First-principles data

crystal & case & functional & remark & minimum Si–N bond length [angstrom] & maximum bond distance r_max(Si–N) [angstrom] & surface–adsorbate Si–N bond length [angstrom] \\
\hline
clean (0001) surface of β-Si3N4 & surface Si atom (bonded to 3 N, and to N of the adsorbate; 0.2 Å below the adsorbate-free surface's top heavy atom; one of 3 alike) beside intact adsorbed Zr(NMe2)4, adsorbed at an areal density of 0.67/nm² & r2SCAN+rVV10 & the surface is metastable, as it has a lower form; partly dissociated, with a bond stretched by over 18% & 1.69 & 1.79 & 1.79 \\